When an orthorhombic (Pca2_1) Hf0.5Zr0.5O2(001) ferroelectric capacitor with Ti-terminated TiN(111) electrodes at zero bias (8 cation planes thick, ordered alloy, rock-salt TiN strained to fit the film, abrupt single-domain model, polarization counted from cubic fluorite, polarized from bottom to top, with one O vacancy between cation planes 7 and 8 from the bottom, on a site that is threefold in the bulk, one per 79 Å², neutral cell) is calculated with PBEsol on r2SCAN+rVV10 geometries (remark: not checked against measurements; the film became distorted at an interface), the uncorrected E_form per vacancy with μ set by O2 at 0 K is 5.54 eV.